DFT results

a-InGaZnO₄ at a low density of 4.75 g/cm³, O atom (neighbours Ga at 1.77 Å (which has 4 O), Ga at 1.79 Å (4 O); 2.46 Å from the defect) at an O vacancy (charge 0; the missing O was bonded to 1 In, 2 Ga and 1 Zn; nearest metals Ga at 1.6 Å, In at 2.1 Å, Ga at 2.2 Å, Zn at 2.5 Å and Ga at 2.9 Å); HSE06 on r²SCAN geometries (remark: such values missed their lab check; a learned potential made the glass); ¹⁷O quadrupolar coupling constant C_Q: -5.90 MHz; quadrupolar asymmetry: 0.40